First-principles data

When FePt(001) [P4/mmm] on top of BaTiO$_{3}$(11$\bar{2}$0) [R3m] is calculated with r2SCAN+rVV10 with HSE06 band edges (remark: this method failed a lab check: a barrier's change between two metals on one substrate), the Schottky barrier Φ$_{n}$ is 0.343 eV and the Schottky barrier Φ$_{p}$ is 3.32 eV.
We ran DFT (r2SCAN) on Sn3Ru on amorphous ZrO2 (remark: a learned potential made the glass; this method failed a lab check: effective work function on HfO₂) and found that its gate electrode EWF is 4.27 eV.
We ran r2SCAN+rVV10 on the Ca$_{3}$WO$_{6}$(010) [P2$_{1}$/c]/CuInS$_{2}$(110) [I$\bar{4}$2d] interface and found that its work of separation W$_{sep}$ is 1.09 J/m², its minimum interfacial distance is 1.98 Å and its interface dipole is -0.910 eV.
We ran r2SCAN+rVV10 on I-42d CuInTe2(110) on I-42d CuGaTe2(110) and found that its work of separation W$_{sep}$ is 0.976 J/m², its minimum interfacial distance is 2.55 Å and its interface dipole is -0.0270 eV.
We ran r2SCAN+rVV10 on Fm-3m Au(111) on R-3m Sb2Te2Se(0001) and found that its minimum interfacial distance is 2.89 Å and its interface dipole is 0.947 eV.
When KMgF$_{3}$(110) [Pm$\bar{3}$m]/CuGaSe$_{2}$(110) [I$\bar{4}$2d] is calculated with r2SCAN+rVV10 with HSE06 band edges, the VBO (film relative to the substrate) is -6.12 eV and the CBO (film relative to the substrate) is 2.31 eV.
When the Ti(10$\bar{1}$0) [P6$_{3}$/mmc]/BeSiN$_{2}$(100) [Pna2$_{1}$] interface is calculated with r2SCAN+rVV10 (remark: this method failed a lab check: work of separation), the work of separation W$_{sep}$ is 4.07 J/m².
We ran r2SCAN+rVV10 on the Pt(111) [Fm$\bar{3}$m]/CdSnAs$_{2}$(110) [I$\bar{4}$2d] interface (remark: this method failed a lab check: work of separation) and found that its work of separation W$_{sep}$ is 2.58 J/m².
We ran DFT (r2SCAN) on Ni3FeS4 [P-43m] and found that its enthalpy of formation is -0.46 eV/atom.
We ran r2SCAN+rVV10 on the RbHoS$_{2}$(0001) [R$\bar{3}$m]/InP(111)B [F$\bar{4}$3m] interface, fit 2 and found that its work of separation W$_{sep}$ is 0.755 J/m², its minimum interfacial distance is 2.62 Å and its interface dipole is -3.56 eV.
We ran r2SCAN+rVV10 on the Ag(111)/anatase-type TiO$_{2}$(001) interface and found that its interface distance d$_{int}$ is 2.34 Å.
When I-42d ZnGeP2(110) on I-42d AgAlS2(110) is calculated with r2SCAN+rVV10, the work of separation W$_{sep}$ is 0.862 J/m², the minimum interfacial distance is 2.16 Å and the interface dipole is -0.187 eV.
We ran r2SCAN+rVV10 on the Pt$_{2}$B(10$\bar{1}$0) [P6$_{3}$/mmc]/Nb$_{2}$C(100) [Pnma] interface and found that its work of separation W$_{sep}$ is 3.61 J/m², its minimum interfacial distance is 2.30 Å and its contact potential difference Φ(film) − Φ(substrate) is 2.01 eV.
We ran r2SCAN+rVV10 with HSE06 band edges on Sr$_{3}$As$_{4}$(110) [Fdd2]/BaZrO$_{3}$(100) [Pm$\bar{3}$m] and found that its VBO (film relative to the substrate) is 2.94 eV and its CBO (film relative to the substrate) is -0.612 eV.
We ran r2SCAN+rVV10 with HSE06 band edges on CaIn$_{2}$P$_{2}$(10$\bar{1}$0) [P6$_{3}$/mmc]/InP(110) [F$\bar{4}$3m] and found that its VBO (film relative to the substrate) is 1.24 eV and its CBO (film relative to the substrate) is 0.994 eV.
When CaTeO$_{3}$ in bilayer form is calculated with r2SCAN+rVV10 (remark: this method failed a lab check: normal stiffness), the out-of-plane interlayer force constant per unit area is 67.6 GPa/nm.